First-principles data

Q: What does DFT-LDA give for a (100) slab of ZnHg4Te5 [Imm2, No. 44] (4.5 Å slab)?
A: The mean distance to the nearest neighbour is 2.641 Å, the distance between the film's outermost nuclei is 2.897 Å and the shortest distance between two atoms is 2.518 Å.

Task: estimate the GGA-PBE result for a (111) slab of cubic CdF2 (9.5 Å slab).
Answer: mean distance to the nearest neighbour 2.374 Å, distance between the film's outermost nuclei 7.934 Å and shortest distance between two atoms 2.373 Å

Q: What does GGA-PBEsol give for a (110) slab of AlN [Fm-3m, No. 225] (5.7 Å slab)?
A: The mean distance to the nearest neighbour is 1.909 Å, the distance between the film's outermost nuclei is 4.226 Å and the shortest distance between two atoms is 1.907 Å.

Q: What does GGA-PBEsol give for a (110) slab of AlGaN2 [P4/mmm, No. 123] (8.3 Å slab)?
A: The mean distance to the nearest neighbour is 2.042 Å, the distance between the film's outermost nuclei is 6.353 Å and the shortest distance between two atoms is 1.987 Å.

Task: estimate the GGA-PBEsol result for a (11-20) slab of MnNa2N2 [P-3m1, No. 164] (8.9 Å slab).
Answer: mean distance to the nearest neighbour 2.004 Å, distance between the film's outermost nuclei 9.189 Å and shortest distance between two atoms 1.649 Å

Task: estimate the GGA-PBEsol result for the (110) surface of NaAuPb [Fmmm] (4.9 Å film).
Answer: mean distance to the nearest neighbour 2.848 Å, distance between the film's outermost nuclei 3.879 Å and shortest distance between two atoms 2.793 Å

Task: estimate the GGA-PBE result for the (110) surface of α-SnS [Pnma] (3.8 Å film).
Answer: mean distance to the nearest neighbour 2.592 Å, distance between the film's outermost nuclei 2.886 Å and shortest distance between two atoms 2.575 Å

Task: estimate the GGA-PBEsol result for a film with its surfaces parallel to the (110) planes of In (~13 Å thick, outermost In replaced by Ag).
Answer: mean distance to the nearest neighbour 2.876 Å, height between the outermost atoms 9.396 Å and distance from a replaced site to the nearest atom of the rest of the film 2.792 Å